H2SO4 (space group C2/c), at 1.5 GPa by PET-OMAD-S+D3(BJ) (machine-learned potential) -> lowest zone-center optical phonon frequency (negative if imaginary) 61.95 cm⁻¹
Ca4TiSiO8 (space group Cmmm) by HSE06 hybrid DFT -> atomic volume 11.4 Å3/atom
orthorhombic PdSnBi₂ (space group Cmmm) by r2SCAN meta-GGA -> atomic volume 27.3 Å3/atom
tetragonal ditantalum silicide (space group I4/mcm), +1.2% uniaxial strain along [100] by HISS -> electronic DOS in a window of about ±0.2 eV centered on the Fermi energy 0.343 states/eV per atom, strain energy per atom 1.708 meV per atom, stress along the uniaxial loading direction (positive for tension) 3.088 GPa